Calculated properties

compound  symmetry  case  theory  result
TaYSi2  Pmc21  (010)-oriented surface, thickness t = 10.6 Å  r2SCAN  N(E) within ~0.2 eV of E_F 0.548 states/eV per atom
1T-CrTe2  P-3m1  two-dimensional crystal, 2 monolayers  HSE06  total magnetic moment per atom 0.9 Bohr magnetons per atom